Simulation summary

Calculations on the V_Ga^{×} defect in MgPd2Ga (space group Fm-3m) (32-atom cell, chemical potentials of the pure elements) with PET-OMAD-S (machine-learned potential) yield an E_f of 2.1 eV.

With LAK, we obtain for the In_Al^{×} defect (site 1 of 2) in Y2In3Al3N8 (space group P-4) (32-atom cell, chemical potentials of the pure elements) (remark: doubtful: it includes the strain energy of another functional's geometry) an E_f of 3.2 eV.

Calculations on a neutral Li vacancy in LiCl (space group F-43m) (54-atom cell, Cl-rich) with PBEsol yield an E_f of 1.4 eV.

With r2SCAN, we obtain for a neutral N vacancy in K2NaAg3C6N6 (space group P-31m) (36-atom cell, from the pure elements) an E_f of 5.5 eV.

Calculations on the V_Nb^{×} defect in Dion–Jacobson layered perovskite CsBiNb2O7 (44-atom cell, chemical potentials of the pure elements) with r2SCAN+D3(BJ) yield an E_f of 13.1 eV.

Calculations on the Ne_i^{×} defect in Y2Zn3Ge (space group Fmmm) (36-atom cell, chemical potentials of the pure elements) with PBEsol yield an E_f of 2.9 eV.

With r2SCAN+D3(BJ)-ATM+SOC, we obtain for the V_As^{×} defect in InB3P2As2 (space group Amm2) (72-atom cell, chemical potentials of the pure elements) (remark: doubtful: it includes the strain energy of another functional's geometry) an E_f of -0.3 eV.

Calculations on the Sn_Fe^{×} defect in MnFe2Sn (space group R-3m) (32-atom cell, chemical potentials of the pure elements) with PBEsol (remark: doubtful) yield an E_f of 2.7 eV.